formula, system, theory, remark, +2/0 trap level above the valence band edge of 4H-SiC [eV]
N_C–H complex near the interface between SiO2 and the polar faces of 4H-SiC, "interface 1 (SiO2 on the silicon face, (0001), of 4H-SiC), 3.9 Å into the 4H-SiC", r2SCAN meta-GGA, one site in one model; the passivant doesn't stay bonded at the defect; its depth differs with its charge; the same calculation in HSE06 missed its lab check, 0.77